crystal; case; method; remark; result
amorphous InGaZnO4 (cooled at 3 K/ps); "Ga atom (bonded to 4 O; 2.43 Å from the defect) at interstitial H (charge -1; as a hydroxyl; nearest metals Ga at 2.4 Å, Ga at 2.4 Å, In at 2.6 Å, In at 2.7 Å and In at 2.9 Å)"; r2SCAN; "such values missed their lab check; a learned potential made the glass; metals trap two of the electrons, and in HSE06 such forms are almost never as stable as charge +1"; "⁷¹Ga quadrupolar coupling constant C_Q 6.6 MHz; EFG tensor asymmetry 0.23"
amorphous In-Ga mixed oxide with a molar In-to-Ga ratio of 1:1; "Ga atom (bonded to 4 O; 2.80 Å from the defect) at an O vacancy holding one H (charge +1; as H on metal; the missing O was bonded to 1 In and 2 Ga; nearest metals Ga at 1.7 Å, In at 2.2 Å, Ga at 2.8 Å, In at 3.4 Å and Ga at 3.6 Å)"; HSE06 on r2SCAN geometries; "such values missed their lab check; a learned potential made the glass; includes a lasting rearrangement of the glass"; ⁷¹Ga quadrupolar coupling constant C_Q -28.8 MHz
amorphous In-Ga mixed oxide with a molar In-to-Ga ratio of 1:5; "Ga atom (bonded to 6 O; 3.35 Å from the defect) at interstitial H (charge +1; as a hydroxyl; nearest metals In at 2.4 Å, Ga at 2.5 Å, In at 2.6 Å, Ga at 3.0 Å and Ga at 3.4 Å)"; r2SCAN; "such values missed their lab check; a learned potential made the glass"; "⁷¹Ga quadrupolar coupling constant C_Q -10.9 MHz; EFG tensor asymmetry 0.55"
Ga2O3 (amorphous); Ga atom (bonded to 4 O at 1.80 to 1.88 Å), pristine structure from quench run 3; r2SCAN with semicore states; "such values missed their lab check; a learned potential made the glass"; ⁷¹Ga quadrupolar coupling constant C_Q -20.4 MHz
amorphous 2:1:2 indium-gallium-zinc oxide; "Ga atom (bonded to 4 O; 3.50 Å from the defect) at an O vacancy (charge 0; the missing O was bonded to 2 In and 2 Zn; nearest metals Zn at 1.8 Å, In at 1.9 Å, Zn at 2.2 Å, In at 2.5 Å and In at 2.9 Å)"; r2SCAN; "such values missed their lab check; a learned potential made the glass; it may ionize in a larger cell"; "⁷¹Ga quadrupolar coupling constant C_Q 19.1 MHz; EFG tensor asymmetry 0.02"
amorphous 1:2:1 indium-gallium-zinc oxide; "Ga atom (bonded to 6 O; 3.80 Å from the defect) at an O vacancy holding one H (charge +1; as H on metal; the missing O was bonded to 1 In, 2 Ga and 1 Zn; nearest metals Ga at 1.8 Å, In at 2.0 Å, Ga at 2.5 Å, Zn at 2.6 Å and Ga at 3.7 Å)"; r2SCAN; "such values missed their lab check; a learned potential made the glass"; "⁷¹Ga quadrupolar coupling constant C_Q 17.0 MHz; EFG tensor asymmetry 0.27"
amorphous 2:1:1 indium-gallium-zinc oxide; "Ga atom (bonded to 5 O; 2.41 Å from the defect) at interstitial H (charge -1; as a hydroxyl; nearest metals Ga at 2.4 Å, Ga at 2.7 Å, In at 2.7 Å, Ga at 2.8 Å and Ga at 3.1 Å)"; LAK on r2SCAN geometries; "such values missed their lab check; a learned potential made the glass; the structure isn't a minimum in HSE06; it may ionize in a larger cell; metals trap two of the electrons, and in HSE06 such forms are almost never as stable as charge +1"; ⁷¹Ga quadrupolar coupling constant C_Q -6.7 MHz
amorphous 2:2:1 indium-gallium-zinc oxide; Ga atom (bonded to 4 O at 1.80 to 1.89 Å), pristine structure from quench run 3; r2SCAN; "such values missed their lab check; a learned potential made the glass"; "⁷¹Ga quadrupolar coupling constant C_Q 19.9 MHz; EFG tensor asymmetry 0.54"
amorphous In-Ga mixed oxide with a molar In-to-Ga ratio of 1:2; "Ga atom (bonded to 5 O; 3.39 Å from the defect) at interstitial H (charge -1; as a hydroxyl; nearest metals In at 2.6 Å, In at 2.8 Å, Ga at 2.9 Å, Ga at 3.0 Å and Ga at 3.4 Å)"; HSE06 on r2SCAN geometries; "such values missed their lab check; a learned potential made the glass; metals trap two of the electrons, and in HSE06 such forms are almost never as stable as charge +1; the sign means little, as η is near 1"; ⁷¹Ga quadrupolar coupling constant C_Q 13.5 MHz
amorphous In-Ga-Zn oxide (In:Ga:Zn = 1:3:6); "Ga atom (with a share of the trapped electrons; neighbours O at 1.87, 1.92 and 1.92 Å; nearest metal Zn at 2.56 Å; 1.68 Å from the defect) at an O vacancy (charge 0; the missing O was bonded to 1 In, 1 Ga and 2 Zn; nearest metals Ga at 1.7 Å, Zn at 1.7 Å, Zn at 1.9 Å, In at 2.8 Å and Ga at 3.5 Å)"; HSE06 on r2SCAN geometries; "such values missed their lab check; a learned potential made the glass; the sign means little, as η is near 1"; "⁷¹Ga quadrupolar coupling constant C_Q 19.0 MHz; EFG tensor asymmetry 1"
amorphous 4:2:3 indium-gallium-zinc oxide; "Ga atom (bonded to 4 O; 2.44 Å from the defect) at an O vacancy holding one H (charge -1; as H on metal; the missing O was bonded to 2 In and 2 Ga; nearest metals In at 1.5 Å, Zn at 1.7 Å, In at 2.3 Å, Ga at 2.8 Å and Ga at 3.7 Å)"; r2SCAN; "such values missed their lab check; a learned potential made the glass; metals trap two of the electrons, and in HSE06 such forms are almost never as stable as charge +1"; "⁷¹Ga quadrupolar coupling constant C_Q 19.6 MHz; EFG tensor asymmetry 0.25"
amorphous Ga-Zn oxide (Ga:Zn = 5:1); "Ga atom (with a share of the trapped electrons; neighbours O at 1.88, 1.90 and 1.91 Å; nearest metal Ga at 2.44 Å; 1.65 Å from the defect) at an O vacancy (charge 0; the missing O was bonded to 3 Ga; nearest metals Ga at 1.5 Å, Ga at 1.6 Å, Ga at 2.2 Å, Ga at 3.4 Å and Ga at 3.7 Å)"; LAK on r2SCAN geometries; "such values missed their lab check; a learned potential made the glass"; "⁷¹Ga quadrupolar coupling constant C_Q -33.8 MHz; EFG tensor asymmetry 0.24"
amorphous 1:4:1 indium-gallium-zinc oxide; "Ga atom (neighbours O at 1.89, 1.91, 1.92, 1.94 and 2.20 Å; nearest metal Ga at 3.00 Å; 2.07 Å from the defect) at an O vacancy (charge +2; the missing O was bonded to 1 In and 2 Ga; nearest metals Ga at 2.1 Å, Ga at 2.3 Å, Ga at 2.5 Å, In at 2.9 Å and Ga at 2.9 Å)"; HSE06 on r2SCAN geometries; "such values missed their lab check; a learned potential made the glass"; "⁷¹Ga quadrupolar coupling constant C_Q 19.1 MHz; EFG tensor asymmetry 0.81"
amorphous In-Ga-Zn oxide (In:Ga:Zn = 3:1:2); "Ga atom (bonded to 5 O; to 4 O without the defect; 2.45 Å from the defect) at an O vacancy holding two H (charge +2; as one H on metal and a hydroxyl; the missing O was bonded to 2 In and 1 Ga; nearest metals In at 2.1 Å, In at 2.4 Å, Ga at 2.4 Å, Ga at 3.2 Å and Zn at 3.5 Å)"; LAK on r2SCAN geometries; "such values missed their lab check; a learned potential made the glass"; ⁷¹Ga quadrupolar coupling constant C_Q -18.5 MHz
amorphous 1:3:2 indium-gallium-zinc oxide; Ga atom (bonded to 5 O at 1.85 to 2.11 Å), pristine structure from quench run 3; HSE06 on r2SCAN geometries; "such values missed their lab check; a learned potential made the glass; the sign means little, as η is near 1"; ⁷¹Ga quadrupolar coupling constant C_Q 15.2 MHz
amorphous In-Ga-Zn oxide (In:Ga:Zn = 1:1:4); Ga atom (bonded to 4 O at 1.83 to 1.91 Å), defect-free, quenched sample 2; HSE06 on r2SCAN geometries; "such values missed their lab check; a learned potential made the glass"; ⁷¹Ga quadrupolar coupling constant C_Q -9.8 MHz
amorphous In-Ga mixed oxide with a molar In-to-Ga ratio of 3:1; "Ga atom (bonded to 5 O; 3.28 Å from the defect) at interstitial H (charge -1; as a hydroxyl; nearest metals In at 2.7 Å, In at 2.7 Å, In at 2.7 Å, Ga at 2.8 Å and In at 3.2 Å)"; r2SCAN; "such values missed their lab check; a learned potential made the glass; metals trap two of the electrons, and in HSE06 such forms are almost never as stable as charge +1; includes a lasting rearrangement of the glass"; "⁷¹Ga quadrupolar coupling constant C_Q -19.5 MHz; EFG tensor asymmetry 0.53"